r2SCAN, with independent particles predicts that orthorhombic Ge1 Mn8 in Fmmm has an extinction coefficient k of the film at 365 nm of 1.79 and a film RI at 365 nm of 3.19. r2SCAN, with independent particles predicts that tetragonal Fe2 Rh5 Si1 in P4/mmm has an extinction coefficient k of the film at 365 nm of 3.40 and a film RI at 365 nm of 2.27. r2SCAN+rVV10, with independent particles gives hexagonal Ga1 Mn1 Zn1 in P6<sub>3</sub>/mmc an extinction coefficient k of the film at 365 nm of 2.99 and a film RI at 365 nm of 2.50. r2SCAN, with independent particles gives cubic Ag2 Hf1 In1 in Fm-3m an extinction coefficient k of the film at 365 nm of 2.73 and a film RI at 365 nm of 2.95. r2SCAN with the gap of HSE06, with independent particles predicts that orthorhombic Al1 La3 O6 in Cmc2<sub>1</sub> has an extinction coefficient k of the film at 365 nm of 0.00 and a film RI at 365 nm of 2.00. r2SCAN with the gap of HSE06, with independent particles gives rhombohedral Ca3 Na1 O6 Ru1 in R-3c an extinction coefficient k of the film at 365 nm of 0.41 and a film RI at 365 nm of 2.18. r2SCAN, with independent particles predicts that HfTa3C2 in P-3m1 has an extinction coefficient k of the film at 365 nm of 2.41 and a film RI at 365 nm of 2.91. r2SCAN+rVV10 with the gap of HSE06, with independent particles predicts that orthorhombic B4 Mg1 in Pnma has an extinction coefficient k of the film at 365 nm of 0.81 and a film RI at 365 nm of 3.55.